[r²SCAN] amorphous In-Ga-Zn oxide (In:Ga:Zn = 1:4:1), O atom (bonded to 1 In and 2 Ga; 2.92 Å from the defect) at an O vacancy holding one H (charge -1; as H on metal; the missing O was bonded to 1 In, 1 Ga and 1 Zn; nearest metals Ga at 1.7 Å, In at 2.0 Å, Zn at 2.2 Å, Ga at 3.2 Å and Ga at 3.7 Å) (remark: such values missed their lab check; a learned potential made the glass; metals trap two of the electrons, and in HSE06 such forms are almost never as stable as charge +1): C_Q(¹⁷O) = 4.97 MHz, electric field gradient asymmetry parameter = 0.49
[harmonic transition-state theory on RPBE//rev-vdW-DF2] reaction Ta(cyclo[CCHCHCHCH])(CO)4* → Ta(CO)4* + cyclo[CCHCHCHCH]* on N-terminated ε-TaN(10-11): log10 of the reverse rate constant in s⁻¹ at 300 °C, per site at unit coverages = -5.1
[r²SCAN] amorphous In-Ga-Zn oxide (In:Ga:Zn = 1:1:4), O atom (bonded to 1 Ga and 2 Zn; to 1 In, 1 Ga and 2 Zn without the defect; 3.46 Å from the defect) at an O vacancy (charge +2; the missing O was bonded to 1 In, 1 Ga and 2 Zn; nearest metals Zn at 2.1 Å, Zn at 2.3 Å, Ga at 2.3 Å, In at 2.6 Å and Ga at 2.9 Å) (remark: such values missed their lab check; a learned potential made the glass): C_Q(¹⁷O) = 2.20 MHz, electric field gradient asymmetry parameter = 0.72
[harmonic transition-state theory on optB88-vdW//rev-vdW-DF2] PF2* → PF* + F* on Pt(111) (remark: the same calculation in rev-vdW-DF2 missed its lab check on barriers): base-10 logarithm of the forward reaction rate constant in s⁻¹ at 200 °C = 0.8, base-10 logarithm of the forward reaction rate constant in s⁻¹ at 300 °C = 2.9, base-10 logarithm of the forward reaction rate constant in s⁻¹ at 400 °C = 4.4, log10 of the reverse rate constant in s⁻¹ at 300 °C, per site at unit coverages = 11.1
[LAK on r2SCAN geometries] non-crystalline In–Ga–Zn oxide with [In]:[Ga]:[Zn] = 5:1:3, O atom (bonded to 2 In and 2 Ga; to 1 In and 2 Ga without the defect; 3.77 Å from the defect) at an O vacancy holding two H (charge 0; as two H on metals; the missing O was bonded to 2 In and 2 Zn; nearest metals In at 2.1 Å, Zn at 2.3 Å, In at 2.4 Å, Zn at 2.6 Å and Zn at 3.7 Å) (remark: such values missed their lab check; a learned potential made the glass): C_Q(¹⁷O) = 3.83 MHz
[HSE06-D3(BJ)//r2SCAN+rVV10] a-SiO2 slab with a surface OH concentration of 4.1 per nm², reaction O-H* + O-Sn(iPr)(NMe2)2* → (O)2Sn(iPr)(NMe2)* + HNMe2 (later ligand exchange; following O-H* + Sn(iPr)(NMe2)3 → O-Sn(iPr)(NMe2)2* + HNMe2; the grafted Sn is bonded to one O of the surface), slab area 1.45 nm² per cell (remark: may be largely strain; one patch of a glass that a learned potential made): calculated electronic gap of the thin slab model with its surface states following the reaction and release of any volatile product = 4.37 eV, E_HOMO (slab, vs. vacuum, after reaction, any gas product removed) = -6.08 eV, slab LUMO energy relative to vacuum after the reaction step (any gaseous product removed) = -1.71 eV
[r2SCAN molecular dynamics] Si3N4, silicon recoil atom, β-Si3N4, 4-coordinated (N), 182 atoms at 0 K, PKA along hexagonal [-0.54 0.06 0.49 -1], 34° from the nearest bonded-neighbour direction, 0.3 Å impact parameter on the Si atom 3.0 Å ahead, single MD trajectory, E_R = 97.2 eV (remark: there may be one vacancy fewer): number of nitrogen vacancies remaining = 1, number of silicon vacancies remaining = 1
[ωB97M-V//r2SCAN+rVV10] clean InAs(110) surface, reaction As4(g) → As4* (adsorption of a growth species), periodic surface cell, 1.57 nm² (remark: not checked against measurements): adsorption energy E_ads (negative if bound) = -0.73 eV
[r2SCAN+rVV10] bilayer of α-In2Se3-type Al2Te3 (fourfold side down) on α-In2Se3-type Al2Te3 (fourfold side up) sliding from AcBbA BaAcB to AcBbA CbBaC stacking, sites labeled bottom to top, uppercase for anions and lowercase for cations (remark: not checked against measurements): lattice constant set equal to that of the freestanding monolayer = 4.085 Å, unsigned potential step across a free-standing α-In2Se3-type Al2Te3 layer on this lattice = 1.431 V, interlayer binding energy (in AcBbA CbBaC stacking) = 14.67 meV/Å², peak interlayer shear stress (out of AcBbA CbBaC stacking) = 267 MPa
[optB88-vdW//rev-vdW-DF2] SiH2Cl2* dissociation to SiH2Cl* + Cl* on the Ru/Si termination of CsCl-type RuSi(110), Si-precovered at 14.4 nm⁻², cell cross-section 0.97 nm^2 (remark: not checked against measurements; the surface itself rearranges): reaction energy with each species adsorbed separately = -0.60 eV
[r2SCAN+rVV10] ordered AlSb0.75As0.25 [P-43m], point defect Ni_i, chemically ordered alloy: Bader charge of the Ni atom in charge state +2 = 0.23 e, Bader charge of the Ni atom in charge state +1 = 0.09 e, Bader charge of the Ni atom in charge state 0 = -0.55 e
[LAK on r2SCAN geometries] amorphous In-Ga-Zn oxide (In:Ga:Zn = 4:1:1), Zn atom (bonded to 4 O; 3.94 Å from the defect) at an O vacancy (charge +2; the missing O was bonded to 2 In and 1 Ga; nearest metals In at 2.5 Å, Ga at 2.6 Å, In at 2.6 Å, In at 3.2 Å and In at 3.5 Å) (remark: such values missed their lab check; a learned potential made the glass): QCC C_Q for Zn-67 = 7.9 MHz
[r²SCAN] Si3Ge (P-4m2) with As on 1.04% of the Si sites (3.8×10²⁰ cm⁻³), ordered alloy, periodic array of neutral dopants, site beside 2 Si and 2 Ge, at the undoped r2SCAN lattice, site symmetry mm2, no spin-orbit coupling (remark: the same calculation in HSE06 missed its lab check; another form is close in energy, and other methods may prefer it; the sampled k-points may miss some valleys): m*_e,opt of the undoped host at matched carrier density with jellium compensation = 0.432 m_e, unscreened Drude plasma energy with the dopants replaced by jellium at the same free-electron density = 1.10 eV
[DD-r2SCAN + one-dimensional multiphonon theory with HSE06 coupling] gallium phosphide (GaP), point defect Ga_i, total magnetic moment 1 μB for q = +2 and 0 μB for q = +1, metastable configuration at q = +1 (remark: other routes probably dominate; such values missed their lab check badly, and real capture can be far faster): direct multiphonon-emission cross section for valence-band hole capture at room temperature, q = +1 = 4e-24 cm²
[r²SCAN] cadmium telluride (CdTe), Na_Cd-In_Cd complex, charge state 0: net atomic charge from Bader analysis for one Te atom 1.7 Å from the center of the defect = -0.70 e, mean Bader charge on 2 Te atoms at 3.6 Å from the defect centre = -0.61 e, mean Bader charge on 2 Te atoms at 3.8 Å from the defect centre = -0.72 e, mean Bader charge on 2 Cd atoms at 4.0 Å from the defect centre = 0.61 e, mean Bader charge on 2 Cd atoms at 4.1 Å from the defect centre = 0.60 e, net atomic charge from Bader analysis for one Te atom 4.9 Å from the center of the defect = -0.60 e
[PBEsol + defect scattering theory] ZrAl intermetallic [Cmcm], V_Zr-O_i complex (remark: not checked against measurements; only metastable, as the same atoms are lower as a pair): isotropic average of the dilute-limit defect resistivity per at.% = 51.4 μΩ cm per at.%
[r2SCAN-D4//ωB97X-D3(BJ)] the gas-phase protolysis MoOF4 + (CH3)3CNH2 → MoO((CH3)3CNH)F3 + HF (remark: the same calculation in ωB97M-V missed its lab check on transition metals' reaction enthalpies): ΔH_rxn at 298 K = 17.3 kJ/mol
[r2SCAN+rVV10 on rev-vdW-DF2 geometries] 4H-SiC (0001) bearing a single OH on each uppermost Si atom, ordered monolayer of the silanetriol C4H12O3Si (O-H* + R-Si(OH)3 → O-Si(OH)2R* + H2O, R = butyl) (remark: not checked against measurements; on the hexagonally stacked one of this polytype's two terraces; the silanes aren't cross-linked; a small difference, which magnifies errors): ΔE per added molecule (3.49 → 4.07 molecules/nm², ΔE < 0 favorable) = -0.6 eV, ΔE per added molecule (4.07 → 4.88 molecules/nm², ΔE < 0 favorable) = 2.5 eV
[RPBE ΔSCF on r2SCAN+rVV10 geometries] bare (111)-oriented rhodium surface, Cl atom (bonded to Ga, and to Rh of the surface; one of 2 alike) of intact adsorbed GaCl3, at a coverage of 1.01/nm² (remark: its lab check passed, but had no case like this; at best metastable, as a reacted form is lower): Cl 2p3/2 binding energy (referenced to the Fermi level, calibrated to one measured line) = 198.12 eV
[r²SCAN] amorphous gallium-zinc oxide (1:1 Ga:Zn), Zn atom (bonded to 4 O at 1.95 to 2.06 Å), undefected host, quenched structure no. 3 (remark: such values missed their lab check; a learned potential made the glass): QCC C_Q for Zn-67 = 20.6 MHz, electric field gradient asymmetry parameter = 0.44
[ωB97M-V//r2SCAN+rVV10] fluorinated monoclinic ZrO2(-111), with 18.0 F per nm², reaction Zr* + 4 F* + 2 HBr(g) → Zr vacancy + ZrF2Br2(g) + 2 HF(g) at a top Zr atom (originally bonded to 6 F; already out on the surface, 6.4 Å from its lattice site), in a rebuilt form of the surface, 1.33 nm² cell (remark: r2SCAN+rVV10 missed its lab check on which materials etch; the surface has many rebuilt forms, and lower ones may exist; the surface is metastable, as it has a lower form): overall energy of reaction per atom etched = 2.96 eV
[HISS] amorphous In-Ga-O (In:Ga = 1:5) containing one interstitial O2 molecule, void-adjacent site where it sits as triplet O2 in charge state 0, neither O bonded to a metal (remark: a learned potential made the glass; not checked against measurements, and a related check on crystals missed; one site in one model): effective electron correlation energy (U) = 0.68 eV
[rev-vdW-DF2//r2SCAN+rVV10] bare ZrO2(-111) in the monoclinic phase, reaction Ti(OiPr)4 → Ti(OiPr)3* + OiPr* (dissociative adsorption), slab area 1.33 nm² per cell (remark: not checked against measurements): initial-state adsorption energy ΔE_ads (negative if energetically favourable) = -3.33 eV, relative energy of the product (non-interacting reactants taken as zero) = -3.20 eV, reaction energy from separated reactants to product at the most stable site found = -3.27 eV
[PBE0-D3(BJ)//ωB97X-D3(BJ)] gaseous MnCp(CO)2(NCMe), name: (acetonitrile)dicarbonyl(cyclopentadienyl)manganese (remark: not checked against measurements; the double hybrid and the other functionals disagree; the ion may have a lower form): adiabatic EA (anion relaxes to weakly associated fragments) = 0.78 eV
[r²SCAN] amorphous indium-gallium oxide (2:1 In:Ga), Ga atom (bonded to 5 O; 3.89 Å from the defect) at an O vacancy holding one H (charge -1; as H on metal; the missing O was bonded to 4 In; nearest metals In at 2.1 Å, In at 2.2 Å, In at 2.3 Å, In at 2.4 Å and Ga at 2.7 Å) (remark: not checked against measurements; a learned potential made the glass; it may ionize in a larger cell; metals trap two of the electrons, and in HSE06 such forms are almost never as stable as charge +1; without the cell's charged background, about 0.2 eV higher per unit of positive charge; with the core hole its sign may differ): initial-state Ga 1s core-level shift (CLS) from the mean Ga binding energy in the defect-free film = -0.05 eV, initial-state Ga 1s core-level binding energy shift relative to the same atom in the defect-free structure = 0.06 eV
[optB86b-vdW] Te-In-In-Se-Se-In-In-Te (bottom to top) In2SeTe bilayer of GaSe-type layers in AbbA BccB stacking, sites labeled bottom to top, uppercase for anions and lowercase for cations (remark: not checked against measurements; sensitive to the choice of valence shells): spacing of the atomic planes bounding the van der Waals gap = 2.919 Å
[r²SCAN] molybdenum silicide (Mo3Si) [Pm-3n], Ge diffusion by exchange with a vacancy, Mo sublattice, paired with V_Mo, rich limits at the elemental references or the onset of spontaneous vacancy formation, other compounds not considered (remark: this method missed its lab check; an upper bound; diffusion in real samples may be far faster): diffusion activation energy at the equilibrium vacancy concentration under Mo-rich conditions = 3.84 eV, diffusion activation energy at the equilibrium vacancy concentration under Si-rich conditions = 3.40 eV
[transition-state theory on HSE06-D3(BJ)//r2SCAN+rVV10] Ge(100)-2×1 with both atoms of every dimer capped by a single H, reaction Ge-H* + SiCl4 → Ge-Cl* + SiHCl3 (ligand's swap with surface hydrogen), periodic surface cell, 1.28 nm² (remark: not checked against measurements): log10 k_ads→TS (k in s⁻¹) at 300 °C = -0.4, log10 k_ads→TS (k in s⁻¹) at 400 °C = 1.5
[HSE06 on r2SCAN geometries] amorphous In-Ga-Zn oxide (In:Ga:Zn = 3:1:2), O atom (bonded to 2 In, 1 Ga and 1 Zn; 2.71 Å from the defect) at an O vacancy with one H 2.3 Å away (charge -1; as H on metal; the missing O was bonded to 3 In and 1 Ga; the metals nearest to the vacant site are Ga at 1.8 Å, In at 2.1 Å, In at 2.3 Å, In at 2.7 Å and Zn at 3.0 Å) (remark: such values missed their lab check; a learned potential made the glass; the structure isn't a minimum in HSE06; it may ionize in a larger cell; metals trap two of the electrons, and in HSE06 such forms are almost never as stable as charge +1; the sign means little, as η is near 1): C_Q(¹⁷O) = 4.05 MHz
[ωB97M-V/SMD//B3LYP-D4] cleavage of the Mo–O bond by aqueous OH⁻ in the MoO2(OH)-OMoO2OH cluster model of MoO3, 1 M etchant, no further explicit water, hydrolysis (remark: this method missed its lab check; the metal has fewer neighbors than in many solids, so may react far more easily than its film; the metal may hold too few waters; with so few waters the barrier may be far off; ωB97M-V's barriers on metals are below measured ones; forms with a further bridge, which can be much lower, were left out): maximum Gibbs energy rise from the reactants or any minimum to a later transition state at 25 °C = 19.3 kJ/mol, log10 of the Eyring rate constant per bond (s⁻¹) at 25 °C and 1 M etchant = 9.4
[r²SCAN] amorphous In-Ga-Zn oxide (In:Ga:Zn = 3:1:1), In atom (bonded to 6 O; 2.57 Å from the defect) at interstitial H (charge -1; as a hydroxyl; nearest metals Zn at 2.5 Å, In at 2.6 Å, In at 2.6 Å, Ga at 2.6 Å and In at 2.9 Å) (remark: such values missed their lab check, which had only other elements; a learned potential made the glass; metals trap two of the electrons, and in HSE06 such forms are almost never as stable as charge +1; includes a lasting rearrangement of the glass): ¹¹⁵In C_Q = 140 MHz, electric field gradient asymmetry parameter = 0.41
[HSE06 on r2SCAN geometries] amorphous indium-zinc oxide (1:5 In:Zn), Zn atom (bonded to 4 O; 3.56 Å from the defect) at an O vacancy with one H 2.6 Å away (charge +1; as H on metal; the missing O was bonded to 1 In and 3 Zn; the metals nearest to the vacant site are Zn at 2.4 Å, Zn at 2.6 Å, Zn at 2.7 Å, In at 2.9 Å and Zn at 3.1 Å) (remark: such values missed their lab check; a learned potential made the glass; includes a lasting rearrangement of the glass): QCC C_Q for Zn-67 = 14.6 MHz